- CF/c-TaN(100), clean surface, distorted, not dissociated, surface concentration 0.65E14 cm-2: RPBE (remark: distant slab atoms move, so it may depend on the cell's size; the thin slab distorts; the surface is metastable, as it has a lower form; at best metastable, as a reacted form is lower in r2SCAN+rVV10) shortest interfacial C-Ta bond, adsorbate C to substrate Ta 2.19 Å